tetragonal SnSiGe2 [P-4m2]
functional: PBEsol on HSE06 bands+SOC
remark: doubtful
out-of-plane (c-axis) hole mobility at 300 K: 2677 cm² V⁻¹ s⁻¹
hole mobility perpendicular to the strained plane at 300 K: 2677 cm² V⁻¹ s⁻¹

trigonal Mg2STe [P3m1]
functional: PBEsol on HSE06 bands+SOC
remark: doubtful
out-of-plane (c-axis) hole mobility at 300 K: 1.336 cm² V⁻¹ s⁻¹